Computed values

Crystal  Space group  experimental value  Method  Result
GeSi7C2  No. 8  -  HSE06  density of states N(E) averaged over approximately EF ± 0.4 eV 0.038 states/eV per atom
CrB-type NiB  -  a = 2.93 Å (oC8, on the paper's own axes), density 7.13 g/cm³ (CrB type)  r2SCAN  cell length a 2.918 Å; lattice parameter b 7.311 Å; c-axis length 2.963 Å; theoretical density 7.305 g cm⁻³; mean NN distance 1.935 Å; average nearest-neighbor distance around Ni (CN = 7) 2.143 Å